Q: What does DFT-PBEsol give for ZrWCoSi2 (zirconium tungsten cobalt silicide) [I-4m2] (biaxially strained by -3% in the (110) plane)?
A: The magnetic moment is 0.17 μB per atom.

Q: What does DFT-PBEsol give for YMgRh2Ge2 (yttrium magnesium rhodium germanide) [P-3m1]?
A: The near-Fermi-level density of states (DOS, window half-width ≈ 0.2 eV) is 0.435 states/eV per atom, the Hill-averaged shear modulus GH is 56.92 GPa, the VRH Young's modulus is 146.9 GPa, the elastic tensor component C11 is 231.0 GPa, the elastic tensor component C12 is 95.36 GPa and the elastic tensor component C13 is 65.92 GPa.

Q: What does r²SCAN+SOC give for intermetallic La4Pt4MgCd [C2/m]?
A: The volume per atom is 23.9 Å³/atom.

Q: What does EV93 give for Mg2V2O7 (magnesium vanadium oxide) [C2/m]?
A: The average ε∞ is 4.122 and the isotropically averaged refractive index n(λ → ∞) is 2.030.

Task: estimate the RPA@r²SCAN result for TaZr3C2N2 [P-6m2].
Answer: E_form -1.28 eV/atom

Task: estimate the DFT-PBEsol result for SrZnAs (strontium zinc arsenide) [C2/m] (remark: without LO-TO splitting).
Answer: highest Γ-point phonon frequency 195 cm⁻¹

Task: estimate the vdW-DF result for intermetallic Ru3PtNi2 [P3m1].
Answer: E_form 0.05 eV/atom

Task: estimate the GFN1-xTB (tight binding) result for GaO (gallium oxide) [Imm2].
Answer: volume per atom 16.6 Å³/atom

Q: What does DFT-r2SCAN give for In2AsN [P4/mmm]?
A: The volume per atom is 18.1 Å³/atom.

Task: estimate the DFT-r2SCAN result for LuSc2InN4 [I4/mmm].
Answer: volume per atom 12.3 Å³/atom

Task: estimate the r²SCAN+D4 result for AlB2P2As [I-4m2] (remark: doubtful).
Answer: conduction-band effective mass 0.39 m0

Task: estimate the DFT (LDA) result for MgIn2S4 (magnesium indium sulfide) [I-42m].
Answer: hole effective mass (harmonic mean over directions) 0.401 m0